First-principles data

Compound  Space group  Method  Result
BaLa2Te4 (barium lanthanum telluride)  Cmcm, No. 63  r2SCAN+rVV10  electron mass (along a) 0.31 m_e; electron mass (along b) 0.70 m_e; electron mass (along c) 1.3 m_e
Na2MnCl4  Cmmm  r2SCAN+U+rVV10  electron mass (along c) 0.82 m_e; electron mass (along a) 35 m_e
CoLa2O12Sr2W2  R-3m, No. 166  r2SCAN+U  electron mass (in the ab plane) 1.3 m_e; electron mass (along c) 3.3 m_e
AsBr3Tl  C2/m, No. 12  r2SCAN+rVV10  electron mass (along b) 0.63 m_e; electron mass (at 7° from the normal to the ab plane) 0.99 m_e; electron mass (at 7° from a) 1.6 m_e